Computed values

Formula, Symmetry, System, Method, Remark, Result
Au4 Ca5 Pd1, P4/mmm, -, r2SCAN, -, reflectance at a wavelength of 450 nm 48 %; reflectance at a wavelength of 550 nm 52 %; reflectance at a wavelength of 633 nm 62 %; reflectance at a wavelength of 650 nm 64 %
O5 Pa2 Se2 Sr2, I4/mmm, -, r2SCAN shifted to the HSE06 gap, -, long-wavelength limit of the optical refractive index n∞ 2.12; ε∞ 4.51; optical constant n at 589 nm 2.21; birefringence Δn at long wavelengths 0.149; optical birefringence at 589 nm 0.201; Abbe number 17
Fe1 K2 Se2, Ibam, -, r2SCAN+rVV10, -, avg. Bader vol. (K) 22.4 Å3; avg. Bader vol. (Fe) 13.6 Å3; avg. Bader vol. (Se) 41.6 Å3
Ge4 Ir1 Ni3 Sr2, P-4m2, -, r2SCAN, -, net spin moment with SOC 0.27 μB per formula unit
MgCu2Au6, C2/m, -, r2SCAN, -, ε1 at 633 nm -12; ε2 at 633 nm 5.4
ordered Mg0.5Cd0.5O, I-42d, -, HSE06, -, calculated bandgap 2.65 eV
Ca3La2Au2, C2/m, -, r2SCAN, -, calcium 3d density of states at the Fermi energy per eV per calcium atom 0.44; lanthanum 5d density of states at the Fermi energy per eV per lanthanum atom 1.19; lanthanum 4f density of states at the Fermi energy per eV per lanthanum atom 0.091; gold 5d density of states at the Fermi energy per eV per gold atom 0.039
B1 Mg1 O4 Y1, Pnma, -, r2SCAN, -, electron DOS effective mass 0.62 m_0; effective DOS Nc (T = 300 K) 1.2e+19 per cm³; energy offset of the second conduction band from the first 0.36 eV; hole effective mass mh* 2.8 m_0; hole DOS effective mass 2.7 m_0; effective valence band density of states (300 K) 1.1e+20 per cm³
Ag5 Al1 Mg4, P4/mmm, -, r2SCAN, -, worst-axis resistivity scaling figure of merit ρ0 × λ 13.3 ×10⁻¹⁶ Ω m²
Cl4 Na2 O2 U1, C2/m, -, r2SCAN + SOC, -, VB spin splitting 0.00 meV; valence-band spin-splitting coefficient α 0.00 eV Å; conduction-electron spin splitting 0.00 meV; spin-splitting coefficient α for conduction electrons 0.00 eV Å
Li4 O6 Pt1 Rh1, C2, -, r2SCAN shifted to the HSE06 gap, -, b-axis refractive index at 589 nm 2.02; refractive index at 589 nm approximately along c* 2.10; real part of the refractive index at 589 nm with the electric field 9° off the a axis 2.63
Au2 Bi2 Pd1 Sb2, C2/m, -, r2SCAN+rVV10, -, ε1 at 633 nm -9.8; ε2 at 633 nm 23
Ir1 Nb1 Ti1 V1, F-43m, 193Ir nuclear gamma resonance (NGR) spectrum, r2SCAN, -, iridium isomer shift referenced to metallic iridium 1.71 mm/s; Mössbauer quadrupole splitting of iridium 0.00 mm/s
manganese antimony telluride (MnSb2Te4), C2/m, -, r2SCAN+rVV10, -, magnetization M 0.00 Bohr magnetons per atom
Ag1 Sr2 Te3, Cmcm, -, r2SCAN+rVV10, -, volume-specific absorption cross-section σ_abs/V of a small sphere in H₂O (400–700 nm) 2.2 μm²/μm³; volume-specific absorption cross-section σ_abs/V of a small sphere in H₂O (700–1350 nm) 16 μm²/μm³
Ag3 Mn3 S8 Ti1, R-3m, -, r2SCAN, -, main component Vzz of the EFG tensor at Ti 0.39 ×10²¹ V/m²; asymmetry parameter η of the Ti EFG tensor 0.00; abs(CQ) for Ti 2.35 MHz; position of the highest-frequency peak in the titanium NQR spectrum 0.504 MHz
Co3 Fe1 Si4, R3, -, r2SCAN, -, shear modulus 137 GPa; Young's modulus of elasticity 341 GPa; negative ratio of transverse to axial strain 0.24; volumetric mass density 6.71 g/cm^3; bulk modulus under hydrostatic loading 222 GPa; elastic anisotropy index Aᵁ 0.02
Fe4 Ir1 Ni15, P4/mmm, -, r2SCAN, -, local magnetic moment on Ir 0.77 μ_B
Mo1 O8 Sb1 Tm2, Cmmm, -, HSE06, 4f moments left out, magnitude of the largest Mo magnetic moment within atomic spheres 0.50 μ_B
Cs2 Mn1 O8 Zr3, R3m, -, r2SCAN+U, -, avg. Bader vol. (Cs) 35.9 Å3; avg. Bader vol. (Mn) 11.2 Å3; avg. Bader vol. (Zr) 10.4 Å3; avg. Bader vol. (O) 16.6 Å3
Na1 Rh1 Se2, P-3m1, -, r2SCAN, -, volume 20.4 Å^3/atom
N4 Sr4 Ti1, P-1, -, r2SCAN, -, electron DOS effective mass 0.53 m_0; effective DOS Nc (T = 300 K) 9.6e+18 per cm³; energy offset of the second conduction band from the first 0.37 eV; hole effective mass mh* 1.6 m_0; hole DOS effective mass 2.0 m_0; effective valence band density of states (300 K) 7.2e+19 per cm³
Cu4 Sc3 Sn4, Immm, -, r2SCAN, -, Sn 5p orbital occupancy per atom 3.4; centre of gravity of the occupied Sn 5p states with respect to the Fermi energy -3.04 eV
ZrVSi2O7, C2, -, HSE06, -, magnitude of the largest V magnetic moment within atomic spheres 2.27 μ_B